Q: What does GGA-PBEsol give for Bi2MnSr [#119] (at 6 GPa)?
A: The magnetic moment is 0.00 Bohr magnetons per atom.

Task: estimate the PET-OMat-S (machine-learned potential) result for F6NiPb2 [#164].
Answer: volume per atom 13.7 Å³ per atom

Q: What does r²SCAN give for As2In3Sb [#157]?
A: The heat of formation is -0.32 eV atom⁻¹.

Q: What does r2SCAN+D3(BJ) give for C24H15F6O8SbS8 [#2]?
A: The volume per atom is 11.6 Å³ per atom.